Simulation summary

GeO2 on (111) germanium, mean line of the regular Ge atoms inside the Ge in a stack by PBEsol on HSE06 geometries (remark: one small model of the interface) -> spread (standard deviation) of initial-state 2p core-level shifts among germanium atoms 0.04 eV